Computed values

[r2SCAN+rVV10] LiGeSeS (100) surface (space group P21/c, No. 14), against: water: semilocal ionisation energy = 5.27 eV, semilocal electron affinity = 3.27 eV